Simulation summary

Formula	Symmetry	Case	Theory	Remark	Result
V$_2$Ir$_3$Mg	P4/mmm, No. 123	lattice fixed to that of V$_2$Ir$_3$Al	r2SCAN meta-GGA	-	mean nearest-neighbour (NN) spacing 2.585 Å; ⟨d⟩ from the Mg site to its 12 NNs 2.743 Å
CdPt2Si2	C2/m	on the lattice of MgPt2Si2	HSE06 hybrid DFT	without LO-TO splitting	top zone-centre optical mode 439 cm^-1
BaPbGe$_2$O$_6$	Fm-3m, No. 225	-	r2SCAN meta-GGA	-	heat of formation -1.89 eV per atom
Hf$_2$V$_3$Co	R-3m, No. 166	uniaxial ε_[11-20] = +2%, ε$_⊥$ = 0	DFT (PBEsol)	-	lowest optical phonon frequency at Γ (imaginary shown as negative) 102.9 cm^-1
Mg3AuGa3Ge2	P-62m	-	r2SCAN+SOC	-	density of electronic states g(E) within roughly 0.2 eV on either side of the Fermi level 0.233 states/eV per atom
ordered Ta$_{0.5}$Nb$_{0.5}$Co$_3$	Fm-3m, No. 225	(110) plane strained biaxially by +3%	vdW-DF3-opt2	-	mean atomic volume 12.2 A^3/atom
InSiTe$_3$	P-31m, No. 162	(0001) plane strained biaxially by +0.8%	HSE03	-	calculated lowest direct band-gap energy E$_{dir}$ 1.162 eV
SrScAu$_2$Ga$_2$	P-3m1, No. 164	-	PET-OMAD-S (machine-learned potential)	-	lowest optical phonon frequency at Γ (imaginary shown as negative) 62.66 cm^-1
CoPtSi4	P4/mmm	-	HSEsol	-	calculated band gap E$_g$ 0.00 eV
Ti$_2$Ru$_4$AgAl$_3$	P4mm, No. 99	-	HSE06 hybrid DFT	-	calculated band gap E$_g$ 0.00 eV
Ru2Cu	P-6m2	-	rSCAN	-	total magnetic moment per atom 0.16 μ_B/atom
Sn$_4$PbS$_2$Se$_3$	Imm2, No. 44	P = 2 GPa	r2SCAN meta-GGA	without LO-TO splitting	top zone-centre optical mode 200 cm^-1
CdPbGe$_2$P$_4$	I-4, No. 82	-	HSE06 hybrid DFT	-	density of electronic states g(E) within roughly 0.4 eV on either side of the Fermi level 0.078 states/eV per atom; max. Γ phonon freq. (computed cell) 377.0 cm^-1
HfSi$_2$C$_3$	P3m1, No. 156	-	MACE-MPA-0 (machine-learned potential)	-	lowest optical phonon frequency at Γ (imaginary shown as negative) -33.09 cm^-1
MgYAu$_2$Cd$_2$	P-3m1, No. 164	-	mBEEF	-	mean atomic volume 21.0 A^3/atom
CaZr$_2$TeO$_8$	Cmmm, No. 65	(001) plane strained biaxially by -1.5%	HSE06 hybrid DFT	-	lowest optical phonon frequency at Γ (imaginary shown as negative) 90.82 cm^-1
MgZn$_4$SeTe$_4$	Imm2, No. 44	-	DD-r2SCANH+SOC	-	calculated lowest direct band-gap energy E$_{dir}$ 2.462 eV
ordered Mo$_{0.75}$W$_{0.25}$N	P-6m2, No. 187	-1.6% uniaxial strain parallel to [11-20]	r2SCAN meta-GGA	-	mean atomic volume 10.0 A^3/atom
Pt$_2$Ge	I4/mmm, No. 139	-	LAK	-	mean atomic volume 17.2 A^3/atom
ordered In$_{0.2}$Ga$_{0.8}$Sb	I-4m2, No. 119	-	r2SCAN meta-GGA	-	heat of formation -0.22 eV per atom
CsVOBr$_2$Cl$_2$	C2, No. 5	-	r2SCAN+D3(BJ)-ATM	doubtful	conduction-band effective mass 4.76 mₑ
SnTe	Pnma	-	DFT-LDA	-	density of electronic states g(E) within roughly 0.2 eV on either side of the Fermi level 0.038 states/eV per atom
Cd5ZnSeS3Te2	Cm	-3% biaxial strain in the (010) plane, other dimensions held	HSE06 hybrid DFT	-	lowest optical phonon frequency at Γ (imaginary shown as negative) 29.72 cm^-1
ordered Sc$_{0.8}$Al$_{0.2}$N	Immm, No. 71	-	HSE06 hybrid DFT	-	calculated band gap E$_g$ 1.24 eV
In$_2$GaAlP$_3$Sb	Cm, No. 8	-	PBE0	-	calculated band gap E$_g$ 1.52 eV
MgB$_2$SeS$_3$	Cm, No. 8	(100) plane strained biaxially by +1.5%	HSE06 hybrid DFT	-	first-shell Mg bond distance (max.) 2.669 Å; strain component in the direction normal to (100) -0.535 %
MoGeSi	C2/m, No. 12	-	r2SCAN meta-GGA	-	dimensionless electron–phonon coupling λ$_{el}$-ph 0.091; mean free path l$_e$ of conduction electrons at room temperature 32.66 nm
W$_2$GaC	R3m, No. 160	(0001) plane strained biaxially by -1.2%	HSE06 hybrid DFT	-	mean atomic volume 12.9 A^3/atom
GaAl$_2$N$_3$	I-4m2, No. 119	+1.6% uniaxial strain parallel to [100]	r2SCAN meta-GGA	without LO-TO splitting	top zone-centre optical mode 777 cm^-1
CaAgCu	P4/nmm, No. 129	-	HSE06 hybrid DFT	-	calculated band gap E$_g$ 0.00 eV
TiZrSb	I4mm	-	MACE-MPA-0 (machine-learned potential)	-	mean atomic volume 20.1 A^3/atom
Cs2LaBiS4	P2/m	-	SevenNet-l3i5 (machine-learned potential)	without LO-TO splitting	top zone-centre optical mode 234 cm^-1